| compound | symmetry | case | functional | result |
|---|---|---|---|---|
| VTiCN | I4₁md, tetragonal | - | optB88-vdW | DOS near EF (about ±0.2 eV) 0.516 states/eV per atom |
| Bi2Si2O7 | C2/m | at 6 GPa | mBEEF | average volume per atom 13.3 Å³ per atom |